First-principles data

rev-vdW-DF2 predicts that atomic Br adsorbed on N/Ti-terminated TiN(100) has a zero-point energy change on adsorption of 0.02 eV, a net Bader charge on the adsorbate of -0.66 e, a work function change on adsorption (one adsorbate per 1.07 nm²) of 1.04 eV and a highest harmonic wavenumber of the adsorbate of 153 cm-1.
DFT-HSE06 gives Al on the N site in wurtzite aluminum nitride (in its lowest form at each charge) (remark: not checked against measurements) a transition level above valence band (+1/0) of 3.55 eV, a pressure coefficient of the transition level's height above the valence band (+1/0) of 13 meV/GPa and a pressure coefficient of the transition level's depth below the conduction band (+1/0) of 31 meV/GPa.
r²SCAN+rVV10 gives GaN in the flat-layer P6_3/mmc-type hexagonal structure (planarity imposed), 8.33% of cation sites occupied by Sc (clamped to the wurtzite phase's (0001) plane at -1% biaxial strain, one quasi-random Ga44Sc4N48 cell) a mean Bader charge of Ga of 1.69 e, a mean Bader charge of Sc of 1.89 e and a mean Bader charge of N of -1.71 e.
PBE0-D3(BJ)/SMD//B3LYP-D4 gives Si–C bond cleavage by HF in the low-k organosilicate cluster model Si(OH)$_{3}$-CH$_{3}$ in aqueous solution (3 further explicit waters, etchant at 1 mol/L, a second alternative to the lowest path found, dissociative path) (remark: this method missed its lab check; rough, as a constrained structure stands in for a saddle) a Gibbs energy barrier at 25 °C (largest rise from the reactants or any minimum reached first) of 173.3 kJ/mol.
HSE06-D3(BJ)//r²SCAN+rVV10 predicts that the reaction Si2H6(g) + Cl* → SiH3* + SiH3Cl(g) (exchange with a surface group; the two bonds swap partners) at a surface Si atom on Si(001) surface with a 2×1 surface unit cell and Cl termination (2.36 nm² cell) (remark: not checked against measurements; includes a rearrangement after desorption) has a desorption energy of the gaseous product of -0.06 eV.
rev-vdW-DF2 predicts that cleavage of adsorbed OH into coadsorbed H and O on an Rh(111) surface with a preexisting O coverage of 9.9 nm⁻² (1.01 nm² cell) (remark: the layer rearranges into a higher form than its reference, and a lower one may exist; the search may have missed a lower arrangement of the layer) has a O-H distance in the transition state (breaking bond) of 1.41 Å, a magnitude of the transition state's imaginary frequency (rigid slab) of 1270 cm-1, a net Bader charge on the adsorbate in the transition state of -0.50 e and a zero-point correction to the forward barrier of -0.19 eV.
HSE06 on r²SCAN geometries gives an O atom (bonded to 2 Ga; 1.75 Å from the defect) at interstitial H (charge -1; as a hydroxyl; nearest metals Zn at 2.5 Å, Ga at 2.5 Å, Ga at 2.6 Å, Ga at 2.8 Å and Ga at 3.2 Å) in a-InGaZnO (In:Ga:Zn = 2:3:1) (remark: such values missed their lab check; a learned potential made the glass; metals trap two of the electrons, and in HSE06 such forms are almost never as stable as charge +1) a quadrupole coupling C_Q of ¹⁷O of -6.28 MHz.
RPBE//rev-vdW-DF2 predicts that the reaction CH2CH* + O* → C2H2* + OH* on Cu(111) (remark: not checked against measurements) has a reaction energy (each species adsorbed separately) of -0.43 eV.
DFT-r2SCAN gives amorphous InGaZnO$_{4}$ (quenching rate = 3 K/ps) with one O atom replaced by N (charge -1, as a nitride ion, with N bonded to Ga at 1.87 Å, Ga at 1.89 Å, In at 2.15 Å, In at 2.34 Å) (remark: a learned potential made the glass) a highest harmonic wavenumber of the defect's atoms, with the host held of 714 cm-1 and a Bader charge of that N of -1.60 e.
CCSD(T)//ωB97X-D3(BJ) predicts that gaseous RuF5 (name: ruthenium pentafluoride) (remark: not checked against measurements; a large triples correction) has a vertical ionization energy of 12.76 eV and an adiabatic ionization energy of 12.22 eV.
scalar-relativistic ωB97M-V predicts that an isolated pair of neutral As and Hf atoms (lowest electronic state found, head-on collision, by centre-of-mass energy) (remark: not checked against measurements) has a distance of closest approach (at 300 eV) of 0.895 Å, a distance of closest approach (at 1000 eV) of 0.666 Å and a distance of closest approach (at 3000 eV) of 0.490 Å.
rev-vdW-DF2 gives atomic H coadsorbed with 11.6 preadsorbed F atoms per nm² on Ir(111) (1.03 nm² cell) a shortest bond from adsorbate H to surface Ir of 1.60 Å.
r²SCAN with HSE06 band edges gives Au on Zn's site in wurtzite ZnO (P63mc) (in the growth that favours it most, with chemical potentials relative to the elements of 0 eV for Au and -2.18 eV for Zn) (remark: not checked against measurements) a formation energy with Fermi level at valence band top (charge +1) of 2.04 eV, a formation energy with Fermi level at valence band top (charge 0) of 2.87 eV, a formation energy with Fermi level at valence band top (charge -1) of 4.52 eV and a formation energy with Fermi level in mid gap of 2.87 eV.
ωB97M-V//r²SCAN+rVV10 gives the reaction HfI4* → Hf vacancy + HfI4(g) at a top Hf atom (originally bonded to 6 F) on HfF4(100) (1.52 nm² cell) (remark: not checked against measurements) a desorption energy of the etch product of 2.03 eV.
rev-vdW-DF2 predicts that SiH$_{2}$Cl$_{2}$ adsorbed on the Si-terminated CoSi$_{2}$(111) surface precovered with 16.1 Si atoms/nm² (1.12 nm² cell) has a Cl-Si bond length within the adsorbate of 2.06 Å and a longest Si-H bond length within the adsorbate of 1.49 Å.
DFT-HSE06 gives N migration by the vacancy mechanism in 4H-SiC (P63mc) (path: the lowest for long-range travel within one plane, on Si's site, paired with a vacancy of Si, charge -2) (remark: the supercell may bias an open shell's anisotropy; not checked against measurements) a slope of the migration barrier with tensile biaxial strain in the (001) plane of 39 meV/%, a slope of the migration barrier with tensile strain under uniaxial stress along [100] (minimum over orientations) of -83 meV/% and a slope of the migration barrier with tensile strain under uniaxial stress along [100] (maximum over orientations) of 144 meV/%.
ωB97M(2)//PBE0-D3(BJ) predicts that the gas-phase reaction Ta(CH3O)5 → TaO(CH3O)4 + CH3 (remark: not checked against measurements) has a reaction enthalpy at 298 K of 371.7 kJ/mol.
r²SCAN+rVV10 predicts that the reaction O-Zr(C5H5)(NMe2)2* → O-ZrH(C5H5)(NMe2)* + MeN=CH2 (β-hydride elimination; following O-H* + ZrCp(NMe2)3 → O-Zr(C5H5)(NMe2)2* + HNMe2; the grafted Zr is bonded to one O of the surface) on hydroxylated (101) surface of α-cristobalite SiO$_{2}$, 4.9 OH nm⁻², all single silanols (1.63 nm² cell) has a length of the new Zr-H bond in the product of 1.93 Å.
CCSD(T)//ωB97X-D3(BJ) predicts that Br-atom loss on electron ionization of gaseous AlCl₂Br (products: AlCl₂⁺ + Br + 2 e⁻) (remark: not checked against measurements) has a thermochemical threshold energy at 0 K of 12.07 eV.
rev-vdW-DF2 with HSE06 band edges gives a substitutional Cu impurity at the Ga site in alpha-gallia (with the pure elements as reservoirs) (remark: not checked against measurements) a formation energy with Fermi level in mid gap of 4.02 eV and a most stable charge with Fermi level in mid gap of 0.00 e.
r²SCAN+rVV10 predicts that the band of the Mo-C stretch of C bonded to Mo and O (the higher in wavenumber of 2 such; one mode per cell) at the reacting site after the step Mo(CO)6 → Mo(CO)5* + CO on β-Si3N4(0001) with 6.0 NH2 and 6.0 NH per nm² (1.5 nm² cell) (remark: not checked against measurements; the product may have lower forms) has an infrared intensity (per cell, field normal to the surface) of 0.3 km/mol.
r²SCAN+rVV10 predicts that an isolated slab with 2 metal-atom layers built from bulk P42/nmc HfO$_{2}$ in the (110) orientation (indexed on a 3.6 × 3.6 × 5.2 Å cell, with 2 H2O taken up on each face per 26 Å² cell) (remark: not checked against measurements; the bare film was held to its symmetry; sensitive to the arrangement of H) has a change in ionisation energy from the bare film (from the bulk band edge, mean of both faces) of -1.88 eV.
transition-state theory on optB88-vdW//r²SCAN+rVV10 gives the reaction H2 → H* + H* (on the surface's metal atoms) on ruthenium (0001) surface with an ordered (2×2) oxygen adlayer in hcp hollows at 1/4 monolayer coverage (1.01 nm² cell, gas at 10 Pa) (remark: r2SCAN+rVV10 missed its lab check on barriers) a Arrhenius activation energy of the reaction from the adsorbed state (250 °C) of 0.08 eV, a log10 of the rate constant of the reaction from the adsorbed state in s⁻¹ (250 °C) of 12.1, a log10 of the reverse rate constant in s⁻¹ (250 °C) of 11.5 and a log10 of the reaction probability per collision (250 °C) of 0.0.
r²SCAN-D4//PBE0-D3(BJ) gives the gas-phase reaction Ti(NHEt)(NMe2)3 → Ti(NH2)(NMe2)3 + C2H4 (remark: not checked against measurements) a reaction enthalpy at 298 K of 75.2 kJ/mol.